MACE-MPA-0+D3(BJ) (machine-learned potential) predicts that hexagonal Al1 As3 B3 Ga2 N3 (space group P-62m, hexagonal) (remark: doubtful: the cell and its end members may not have kept one structure) has a ΔE_mix vs. P-6m2 GaBNAs and P-6m2 AlBNAs of -1.739 meV atom⁻¹.
PBE+rVV10L+U predicts that a two-dimensional (2D) nanosheet of Br1 Cr1 O1 has a conduction band minimum below the vacuum level of 4.82 eV.